First-principles data

At the r2SCAN+rVV10 level, amorphous SiO2 with 4.1 F per nm², with adsorbed HF (adsorbed without dissociation, 0.69/nm²) (remark: one small patch, and a learned potential made the glass; the surface is metastable, as it has a lower form) shows a substrate deformation energy E_def,sub of 0.05 eV, an adsorbate deformation energy of 0.01 eV, an adsorbate-surface interaction energy E_int at the adsorbed geometry of -0.47 eV, a change in nonlocal dispersion energy on adsorption of -0.11 eV, a change in zero-point vibrational energy on adsorption of 0.07 eV and a maximum harmonic frequency of the adsorbate of 3662 cm^-1.